* orthorhombic (Pca2_1) Hf₀.₅Zr₀.₅O₂(001) ferroelectric capacitor with Ti-terminated TiN(111) electrodes at zero bias, 8 cation planes thick, ordered alloy, rock-salt TiN strained to fit the film, abrupt single-domain model, polarization counted from cubic fluorite, with Zr in place of all the outermost cations at its top interface, polarized toward the top interface, planes counted from the interface that the polarization points away from: r2SCAN+rVV10 (remark: not checked against measurements) mean cation Bader charge in cation plane 1 2.19 e, mean cation Bader charge in cation plane 2 2.67 e, mean cation Bader charge in cation plane 3 2.67 e, mean cation Bader charge in cation plane 4 2.67 e, mean cation Bader charge in cation plane 5 2.67 e, mean cation Bader charge in cation plane 6 2.66 e
* clean ruthenium (0001) surface, ordered monolayer of the phosphonic acid C10H6F17O3P (R-PO(OH)2 → RPO3H* + ½ H2, R = 1H,1H,2H,2H-perfluorodecyl), Γ = 3.17 molecules nm⁻², 2/cell: rev-vdW-DF2 (remark: this kind of calculation missed its lab check; such changes were mostly too negative) change in work function on coating -0.55 eV
* Mo(CH2CHCHCH2)3 adsorbed on Mo(110) precovered with 9.1 NH per nm², 1.75 nm² cell: RPBE//rev-vdW-DF2 (remark: the same calculation in rev-vdW-DF2 missed its lab check on clean surfaces; an adsorbed state may be short-lived; the layer has a lower arrangement that the search missed; the clean surface was searched harder than the layer; it binds differently on the clean surface) change in adsorption energy from the clean surface (positive if weaker) 4.10 eV
* gaseous AlCl2(dmae), name: dichloro(2-dimethylaminoethoxo)aluminium: G0W0@ωB97X-D3(BJ)//ωB97X-D3(BJ) (remark: not checked against measurements) binding energy of occupied level 14 (counted from the highest, with levels of like energy grouped) 16.2 eV, binding energy of occupied level 15 (counted from the highest, with levels of like energy grouped) 17.1 eV, binding energy of occupied level 16 (counted from the highest, with levels of like energy grouped) 17.7 eV, binding energy of occupied level 17 (counted from the highest, with levels of like energy grouped) 18.1 eV, binding energy of occupied level 18 (counted from the highest, with levels of like energy grouped) 20.3 eV, binding energy of occupied level 19 (counted from the highest, with levels of like energy grouped) 22.1 eV
* Ta2N in P-31m, interstitial Fe: optB86b-vdW on r2SCAN geometries (remark: not checked against measurements) solution energy (against bulk Fe) 4.06 eV
* gaseous RuH(iPr-amd)(CO)2, name: dicarbonyl(N,N'-diisopropylacetamidinato)hydridoruthenium: B2GP-PLYP-D3(BJ)//ωB97X-D3(BJ) (remark: not checked against measurements) vertical ionization energy 7.48 eV, adiabatic ionization energy 7.26 eV, vertical electron affinity 0.58 eV, adiabatic electron affinity 0.96 eV, anion vertical detachment energy 1.74 eV
* reconstructed m-HfO₂(001) (initially bare) with 5.7 per nm² of O→2 Cl substitutions, recoil ejection of HfCl2 from the surface, outward normal recoil direction for the entire HfCl₂ unit, held by 1 Hf-O and 2 Hf-Cl bonds to the surface, Hf 1.98 Å below the uppermost atom, 1.06 nm² slab at 0 K: r2SCAN molecular dynamics (remark: not checked against measurements; may be off, as the trajectory didn't conserve energy well; the threshold for a recoil of one of its atoms alone could be quite different) threshold recoil energy (at which the Hf leaves as HfCl4) 3.91 eV
* Sc on Hf's site in free-standing monolayer 1T-HfS2: rev-vdW-DF2 (remark: a shallow level, mostly set by the cell's size; depends on the cell's size; such values missed their lab check) transition level above valence band (0/-1) 0.22 eV, transition level below conduction band (0/-1) 1.00 eV, transition level relative to the vacuum level (0/-1) -6.30 eV
* Ta_6 on clean β-Si₃N₄(0001), lowest-energy isomer identified, without surface reaction: DFT-PBEsol (remark: the same calculation in r2SCAN+rVV10 missed its lab check; an atom lies within the surface; rests on an intact structure that is metastable against reacting with the surface; a cluster reacted with the surface in this method; the surface is metastable, as it has a lower form; the flat form isn't level) energy per atom relative to the bulk metal 1.02 eV, binding energy per atom against free atoms (positive if bound) 7.91 eV, energy to split into adsorbed clusters of 4 and 2 atoms -2.39 eV, energy to split into adsorbed clusters of 3 and 3 atoms -1.91 eV
* indium zinc oxide (amorphous, 1 In per 2 Zn), O atom (bonded to 2 In and 2 Zn; 3.95 Å from the defect) at interstitial H (charge -1; as H on metal; nearest metals Zn at 1.8 Å, In at 1.9 Å, In at 2.3 Å, Zn at 2.8 Å and Zn at 3.2 Å): DFT-r2SCAN (remark: such values missed their lab check; a learned potential made the glass; usually not the lowest form at this charge; includes a lasting rearrangement of the glass; the sign means little, as η is near 1) quadrupole coupling C_Q of ¹⁷O 1.92 MHz, field-gradient asymmetry η 0.92
* rutile GeO2 in P42/mnm, interstitial Au: DFT-r2SCAN (remark: the spin is unsure; a lower state may be missing) unpaired electrons (charge +5) 0.0, unpaired electrons (charge +4) 1, unpaired electrons (charge +3) 0.0, unpaired electrons (charge +2) 1, unpaired electrons (charge +1) 0.0, local moment on the Au atom (charge +4, in its PAW sphere) 0.37 μB
* bare (111) surface of Cu₂O, ordered monolayer of the carboxylic acid C7HF5O2 (R-COOH → RCOO* + H*, R = pentafluorophenyl, H* on a surface anion), Γ = 3.23 molecules nm⁻², 2/cell: r2SCAN+rVV10 on rev-vdW-DF2 geometries (remark: this kind of calculation missed its lab check; such changes were mostly too negative; a non-stoichiometric surface may be more stable; includes a rearrangement of the surface) change in work function on coating (the step in the vacuum level, with no band bending) 0.66 eV